Task: estimate the r²SCAN+rVV10 with HSE06 band edges result for Ag-site Sr (Sr$_{Ag}$) in Ag$_2$GeTe$_2$S (Cmc2$_1$, no. 36).
Answer: unpaired electron count at charge +1 0.00, unpaired electron count at charge 0 1 and unpaired electron count at charge -1 0.00

Task: estimate the DFT-HSE06 result for the (10-11) surface of Ba2CdB6O12 (R-3) (ending in O over O, from the bulk band edges).
Answer: valence band maximum below the vacuum level 7.86 eV

Task: estimate the DFT-HSE06 result for a Na$_4$Ga$_3$Ge$_3$O$_{12}$Br(211) slab (P$\bar{4}$3n, no. 218) (top layer O (out of NaGaGeO$_2$), then a half layer of Na, a half layer of O and GaGe, from the bulk band edges).
Answer: CBM depth below vacuum 3.47 eV

Q: What does r²SCAN with HSE06 band edges give for the F self-interstitial (F$_{i}$) in silver gold fluoride AgAuF$_4$ (I4/mcm, no. 140) (defect formation energy minimized over growth conditions)?
A: The formation energy in the 0 charge state with the Fermi level at the valence band maximum is 0.33 eV and the formation energy in the -1 charge state with the Fermi level at the valence band maximum is 1.84 eV.

Q: What does r²SCAN+rVV10 with HSE06 band edges give for As-site C (C$_{As}$) in Ge$_2$SiAs$_3$ (C2/m, no. 12) (Wyck. 4i, x/a = 0.04, y/b = 0, z/c = 0.33)?
A: The (0/-) CTL above the VBM is 0.04 eV and the (0/-) CTL below the CBM is 1.06 eV.

Q: What does DFT-r2SCAN give for an intermetallic Zr$_2$Pd$_2$GaBi(001) slab (I$\bar{4}$2d, no. 122) (top layer Zr, then GaBi, from the bulk band edges)?
A: The CBM depth below vacuum is 3.60 eV.

Task: estimate the DFT-HSE06 result for a chemically disordered alloy of Sn$_{0.939}$Si$_{0.061}$Se$_2$ (P$\bar{3}$m1, no. 164).
Answer: calculated band gap in the presence of spin-orbit coupling 1.17 eV, calculated minimum direct band gap over the sampled k-points 2.04 eV, calculated band gap bowing parameter 0.58 eV and bowing parameter with spin-orbit coupling 0.36 eV

Task: estimate the r²SCAN with HSE06 band edges result for Si-site Ti (Ti$_{Si}$) in beta-Si$_3$N$_4$ (P6$_3$/m, no. 176).
Answer: full width at half maximum of the emission band at 300 K for hole capture at charge -1 0.67 eV

Task: estimate the r²SCAN with HSE06 band edges result for S-site N (N$_{S}$) in Dy$_2$OS$_2$ (P2$_1$/c, no. 14) (Wyckoff position 4e at (0.42, 0.22, 0.47)).
Answer: unpaired electron count at charge +3 0.00, unpaired electron count at charge +2 1, unpaired electron count at charge +1 0.00 and unpaired electron count at charge -1 0.00

Task: estimate the DFT-r2SCAN result for the (311) surface plane of aluminum chromium selenide AlCr$_5$Se$_8$ (F$\bar{4}$3m, no. 216) (top layer Cr (out of 3 Cr), then 2 Se (out of 3 Se) and Cr, from the bulk band edges).
Answer: valence band maximum below the vacuum level 4.54 eV

Q: What does r²SCAN+rVV10 give for the (11$\bar{2}$1) surface plane of ytterbium cadmium antimonide YbCd$_2$Sb$_2$ (P$\bar{3}$m1, no. 164) (top layer Cd, then Sb)?
A: The WF is 4.58 eV.

Task: estimate the r²SCAN+rVV10 result for a Nb$_2$SiTe$_4$(001) slab (P2$_1$/c, no. 14) (top layer 2 Te, then Nb$_2$Si).
Answer: cleavage energy E$_{cl}$ 21.9 meV/Å^2 and directionally averaged tensile surface stress 0.1 N/m

Q: What does DFT-r2SCAN give for a neutral vacant O site (Va$_{O}$) in Sr$_2$CuSi$_2$O$_7$ (P$\bar{4}$2$_1$m, no. 113) (8f site at (0.08, 0.19, 0.82), O-rich conditions)?
A: The energy of formation is 4.71 eV.

Q: What does DFT-HSE06 give for an oxygen divacancy (Va$_{O}$–Va$_{O}$) in wurtzite ZnO (remark: v_O–v_O(+4) may not be converged)?
A: The (4+/2+) CTL above the VBM is 0.74 eV and the (4+/2+) CTL below the CBM is 1.79 eV.

Task: estimate the r²SCAN+rVV10 result for the (010) surface of Sb2SeS2 (Pnma) (ending in Sb2SeS2 over Sb2SeS2, from the bulk band edges).
Answer: valence band maximum below the vacuum level 4.59 eV

Q: What does r²SCAN with HSE06 band edges give for Y vacancy in tetragonal YNbO4 (I41/a) (remark: further charges may be stable)?
A: The unpaired electron count at charge +2 is 1, the unpaired electron count at charge +1 is 0.00, the unpaired electron count at charge -1 is 0.00, the unpaired electron count at charge -2 is 1 and the unpaired electron count at charge -3 is 0.00.

Task: estimate the DFT-r2SCAN result for an intermetallic CaRhIn$_4$(001) slab (Pmma, no. 51) (top layer Ca, then 2 In).
Answer: E$_{surf}$ 0.86 J m⁻²

Q: What does r²SCAN with HSE06 band edges give for N-site S (S$_{N}$) in strontium chromium nitride Sr$_2$CrN$_3$ (P$\bar{1}$, no. 2) (Wyck. 2i, x/a = 0.13, y/b = 0.35, z/c = 0.74)?
A: The full width at half maximum of the emission band at 300 K for electron capture at charge +1 is 0.41 eV.

Task: estimate the r²SCAN with HSE06 band edges result for Ge-site N (N$_{Ge}$) in orthorhombic Ca$_2$Ge.
Answer: (+/0) CTL above the VBM 0.44 eV and (+/0) CTL below the CBM 0.30 eV

Q: What does DFT-HSE06 give for a Sr$_2$LaSbO$_6$(10$\bar{1}$) slab (P2$_1$/c, no. 14) (top layer O, then O and O, from the bulk band edges)?
A: The CBM depth below vacuum is 0.85 eV.

Task: estimate the r²SCAN with HSE06 band edges result for Ga-site Mg (Mg$_{Ga}$) in ordered In$_{0.25}$Ga$_{1.75}$O$_3$ (P$\bar{1}$, no. 2) (Wyck. 2i, x/a = 0.28, y/b = 0.04, z/c = 0.04) (remark: further charges may be stable).
Answer: unpaired electron count at charge 0 1 and unpaired electron count at charge -1 0.00

Task: estimate the r²SCAN+rVV10 with HSE06 band edges result for Se-site O (O$_{Se}$) in AgBiP$_2$Se$_6$ (R$\bar{3}$, no. 148) (18f site, fractional coordinates 0.0, 0.37, 0.63).
Answer: (+/0) CTL above the VBM 0.18 eV, (+/0) CTL below the CBM 1.87 eV, (0/2-) CTL above the VBM 1.79 eV and (0/2-) CTL below the CBM 0.26 eV

Q: What does DFT-r2SCAN give for the (010) surface plane of calcium ruthenium oxide Ca$_3$Ru$_2$O$_7$ (P2/c, no. 13) (top layer 2 O, then 2 O and 2 Ca)?
A: The Δz of surface O (positive away from the slab center) is -0.10 Å.

Q: What does DFT-r2SCAN give for a random alloy of CuAlS1.25Se0.75 (I-42d)?
A: The E$_{form}$ is -0.88 eV per atom.

Q: What does r²SCAN+U give for the (001) surface plane of mawbyite (PbFe$_2$(AsO$_4$)$_2$(OH)$_2$) (top layer a half layer of PbO$_2$, then As, from the bulk band edges)?
A: The CBM depth below vacuum is 4.69 eV.

Q: What does r²SCAN with HSE06 band edges give for the O self-interstitial (O$_{i}$) in corundum-type In$_2$O$_3$ (R$\bar{3}$c, no. 167)?
A: The unpaired electron count at charge +2 is 2, the unpaired electron count at charge +1 is 1 and the unpaired electron count at charge 0 is 0.00.

Task: estimate the DD-RSH-CAM result for antisite Al on the Zn sublattice (Al$_{Zn}$) in zinc aluminum oxide ZnAl$_{10}$O$_{16}$ (R3m, no. 160) (remark: further charges may be stable).
Answer: (+/-) CTL above the VBM 8.01 eV and (+/-) CTL below the CBM 0.50 eV

Task: estimate the DFT-r2SCAN result for the (102) surface plane of tantalum niobium molybdenum boride Ta$_2$NbMoB$_4$ (Amm2, no. 38) (top layer Nb, then 2 B and, on the other side, top layer Ta, then 2 B and Mo).
Answer: average surface energy 3.47 J m⁻² and isotropic part of the mean tensile surface stress 3.8 N/m

Q: What does DFT-r2SCAN give for the (01-12) surface of SrGa3(BO3)4 (R32) (ending in half a plane of O over GaB, half a plane of O and O)?
A: The Δz of surface O (positive away from the slab center) is -0.18 Å.

Q: What does DFT-HSE06 give for the (001) surface of Ag2CdSnS4 (I-42m) (ending in half a plane of Ag over 2 S, from the bulk band edges)?
A: The CBM depth below vacuum is 4.47 eV.

Q: What does DFT-r2SCAN give for the (010) surface plane of barium silver tin sulfide BaAg$_2$SnS$_4$ (I222, no. 23) (top layer 2 S, then BaAg$_2$Sn, from the bulk band edges)?
A: The CBM depth below vacuum is 4.34 eV.

Task: estimate the DFT-r2SCAN result for a neutral vacant N site (Va$_{N}$) in BaSiN$_2$ (Cmce, no. 64) (8f site at (0, 0.1, 0.42), N-rich conditions).
Answer: energy of formation 4.57 eV